amorphous SiO2 with 4.1 OH groups per square nanometer, reaction O-H* + O-Mn(EtCp)* → (O)2Mn* + EtCpH (later ligand exchange; following O-H* + Mn(EtCp)2 → O-Mn(EtCp)* + EtCpH; the grafted Mn is bonded to one O and one OH of the surface), 1.45 nm² cell; r²SCAN+rVV10 (remark: one patch of a glass that a learned potential made; the reference surface isn't in its lowest form); transition-state Bader charge of the reacting O atom -1.50 e; transition-state Bader charge of the reacting H atom 0.45 e; transition-state Bader charge of the reacting Mn atom 1.43 e